DFT results

formula & symmetry & case & theory & remark & result \\
\hline
CH₃C(CH₂)OH* on Pt(111) & - & - & rev-vdW-DF2 & this method missed its lab check on binding energies & harmonic free energy of adsorption at 10 Pa (200 °C) -0.16 eV; harmonic free energy of adsorption at 10 Pa (300 °C) 0.12 eV; harmonic free energy of adsorption at 10 Pa (400 °C) 0.39 eV \\
amorphous In-Ga-Zn oxide (In:Ga:Zn = 1:1:2) & - & O vacancy holding one H (charge 0; as H on metal; the missing O was bonded to 2 In and 2 Zn; nearest metals In at 2.0 Å, Zn at 2.1 Å, In at 2.2 Å, Zn at 2.2 Å and Zn at 3.5 Å) & LAK on r2SCAN geometries & not checked against measurements; a learned potential made the glass; this form is never the stable one in HSE06 & standard deviation of the whole ESR pattern from In, Ga and H hyperfine splittings 628.6 mT; standard deviation of the whole ESR pattern from In, Ga and H hyperfine splittings (without the nucleus that adds most) 25.0 mT; participation ratio of the spin (as a share of a cell of about 160 atoms) 0.031 \\
InAl₃As₄ & P4̄3m, No. 215 & Fe substituting for Al, chemically ordered alloy & DD-RSH-CAM & this method missed its lab check on levels & emission width at 300 K (electron capture at charge 0) 0.21 eV \\
transition state (TS) of the gas-phase silylation Ta(N(CH₃)₂)5 + SiH₂Cl₂ → Ta(N(CH₃)₂)4(SiHCl₂) + HN(CH₃)₂ & - & singlet pathway, elementary step 2 of 2 & ωB97X-D3(BJ) & - & H-N distance (bond that the reaction forms) 1.02 Å; H-N Mayer bond order (bond that the reaction forms) 0.89 \\
amorphous Si₄₂C₁₀O₆₄ cell representing H-free SiOC with 9 at.% C & - & reaction Si-C + H2S → Si-SH + H-C of one molecule with one Si-C bond, for a single site chosen for its low-energy transition state, bond length 1.94 Å, the Si under attack bound to 3 O and 1 C and the departing C to 4 Si, Si–C–Si angles to the bond 106°, 110° and 114° & transition-state theory on r2SCAN+rVV10 & not checked against measurements; the glass is a bond-switching model; no tunnelling or back reaction & log10 of the prefactor in s⁻¹ (including the zero-point term, 900 °C) 10.5 \\
SiH₃CH₃* → SiH₂CH₃* + H* on the Si-terminated Mo₅Si₃(110) surface & - & - & harmonic transition-state theory on rev-vdW-DF2 & this method missed its lab check on barriers; the barrier may be too low, as DFT didn't follow the whole path; it probably has a faster way to split & log10 of the forward rate constant in s⁻¹ (200 °C) 12.7; log10 of the forward rate constant in s⁻¹ (300 °C) 12.7; log10 of the forward rate constant in s⁻¹ (400 °C) 12.7; log10 of the backward rate constant in s⁻¹ (300 °C, per site at unit coverages) 6.6; log10 of the reaction probability per collision from the gas (300 °C) 0.0 \\
bare monoclinic WO3(001) & - & etch step *W + *OH + HF(g) → *W-F + H2O(g) (HF turning OH into H2O; once the site has reacted with 1 HF), 1.08 nm² cell & rev-vdW-DF2//r2SCAN+rVV10 & not checked against measurements; the barrier may be largely the molecule's release from another site & activation barrier (from the adsorbed state) 0.04 eV; transition-state energy (relative to the separated reactants) -0.70 eV; reverse barrier (from the adsorbed products) 0.08 eV \\
cyclo-CH(O)CHCHCHCH adsorbed on Ir(100) & - & - & rev-vdW-DF2 & - & net Bader charge on the adsorbate -0.54 e; work function change on adsorption (one adsorbate per 1.19 nm²) -0.95 eV; highest harmonic wavenumber of the adsorbate 3082 cm-1 \\
Br-substituted H:Si(100)-(2×1) (1.7 Br/nm² replacing H, originally one H per dimer atom) & - & recoil ejection of SiBr from the surface, recoil group: whole SiBr, direction: outward normal, Si-Si bonds to surface: 3, depth of group's Si below highest atom: 2.08 Å, cell: 1.18 nm², temperature: 0 K & r2SCAN & this method missed its lab check on differences between elements' cohesive energies & frozen-atom removal energy (to take neutral SiBr far away with every atom frozen) 6.41 eV \\
HZO & Pc, No. 7 & Ti–H defect pair (Ti_{Hf}–Hᵢ), polar orthorhombic phase, Hf and Zr in alternate (001) planes, charge -3, spin 1, about C1 symmetry, nucleus: Ti with 7 O at 2.18 to 2.42 Å, part of the defect and with the most spin & DD-PBE0 on HSE06 geometries & not checked against measurements & quadrupole coupling eQVzz/h of ⁴⁷Ti -25.3 MHz \\
Si (Fd-3m) with V on 3.12% of the Si sites (1.5×10²¹ cm⁻³) & - & periodic array of neutral dopants, at the undoped r2SCAN lattice, no spin-orbit coupling & r2SCAN & not checked against measurements; its carriers are neither clearly free nor bound & shift on doping of the lowest level into which the conduction band edge splits (majority spin) -1.246 eV; spectral weight of the lowest level into which the conduction band edge splits (majority spin) 9 %; shift on doping of the second-lowest level into which the conduction band edge splits (majority spin) 0.143 eV; spectral weight of the second-lowest level into which the conduction band edge splits (majority spin) 61 %; shift on doping of the third-lowest level into which the conduction band edge splits (majority spin) 0.595 eV; spectral weight of the third-lowest level into which the conduction band edge splits (majority spin) 21 % \\
reaction Ti(cyclo[CCHCHCHCH])(N(CH3)2)3* → Ti(N(CH3)2)3* + cyclo[CCHCHCHCH]* on Si/Ti-terminated C54-TiSi2(131) (axes a < b < c) & - & - & rev-vdW-DF2 & this method puts whole depositions too far uphill; an adsorbate's ring lies on the surface, and has nearly left its metal & reaction energy (each species adsorbed separately) -1.97 eV \\